DFT results

[PW91] GeSe, 2D sheet: lowest Γ-point phonon frequency excluding acoustic modes (imaginary reported as negative) = 67.38 cm^-1